Simulation summary

amorphous InGaZnO4 with a low mass density of 5.24 g cm⁻³, O atom (bonded to 1 In, 2 Ga and 1 Zn; 3.37 Å from the defect) at interstitial H (charge +1; as a hydroxyl; nearest metals Ga at 2.5 Å, Zn at 2.5 Å, Zn at 2.9 Å, In at 3.1 Å and In at 3.4 Å) / HSE06 on r2SCAN geometries (remark: such values missed their lab check; a learned potential made the glass) / ¹⁷O quadrupolar coupling constant C_Q: 0.21 MHz